LDA predicts that Ti5Ru4Ga(110) [P4/mmm, No. 123] (4.3 Å film) has a DOS near EF (about ±0.2 eV) of 0.902 states/eV per atom. HISS gives a neutral C interstitial in ScPd5Te [P4/mmm] (28-atom cell) a DOS near EF (about ±0.4 eV) of 0.303 states/eV per atom. PBEsol gives a (100) film of K2CdGeSe4 (about 8 Å thick (on the ordered crystal's own axes)) an ionization potential of 5.5 eV. SevenNet-l3i5+D3(BJ) (machine-learned potential) gives a phosphorus substitutional on selenium (site 2 of 5) in ordered SnS0.75Se1.25 [P3m1, No. 156] (1 in 15) a substitutional energy of 1.3 eV. PBEsol gives Mn2CoRh5Al8 [I4/mmm, No. 139] a density of 7.332 g cm⁻³, an average nearest-neighbor distance ⟨dNN⟩ of 2.538 angstrom, a unit-cell parameter a of 4.140 angstrom, a c-axis lattice parameter of 23.76 angstrom, a mean Co–neighbor distance (8 nearest neighbors) of 2.526 angstrom and a mean Rh–neighbor distance (8 nearest neighbors) of 2.556 angstrom. LDA gives TbAgTe2(100) [P-421m, No. 113] (3.5 Å film) (remark: not the ground state) a largest local spin magnetic moment μ_spin of 6.098 Bohr magnetons. rVV10 predicts that ordered Hf0.5Zr0.25Ti0.25Se2 [C2/m, No. 12] has a lowest q = 0 optical phonon frequency ν_opt (minus sign if imaginary) of -47.80 cm^-1. HISS+SOC gives ordered Ga0.6Al0.4P0.2Sb0.8(11-20) [R3m, No. 160] (4.2 Å film) (remark: doubtful: this k-mesh is coarse for a metal) an ionization potential of 5.7 eV. r2SCAN gives MgY2Cu2 [P4/mbm, No. 127] a DOS near EF (about ±0.4 eV) of 0.831 states/eV per atom. r2SCAN gives SrCaNb2O6 [I-42m] a DOS near EF (about ±0.2 eV) of 0.285 states/eV per atom. r2SCAN predicts that neutral magnesium on the zinc site in Mg5ZnO6 [R32, No. 155] (48-atom cell) has an avg. 1NN radial relaxation around the defect (+ outward, − inward) of -0.022 angstrom and a maximum host-atom displacement of 0.044 angstrom. LDA gives a chlorine substitutional on tellurium in Cu2ZnAlTe4 [I-42m, No. 121] (1 in 16) a DOS near EF (about ±0.4 eV) of 0.391 states/eV per atom. r2SCAN predicts that a neutral Cu vacancy in ScCu4P2 [P42/mnm] (28-atom cell) has an avg. 1NN radial relaxation around the defect (+ outward, − inward) of -0.039 angstrom and a maximum host-atom displacement of 0.159 angstrom. PET-MAD-S 1.6 (machine-learned potential) gives HfTaCN [R-3m] an E_f of -1.2 eV atom⁻¹. vdW-DF gives Ba2ZnAl2(010) [Immm, No. 71] (6.8 Å film) (remark: doubtful) a DOS near EF (about ±0.2 eV) of 0.772 states/eV per atom. HSE06 predicts that Sr5SnSe6(010) [C2/m, No. 12] (19.6 Å film) has a calculated bandgap energy of 2.3 eV.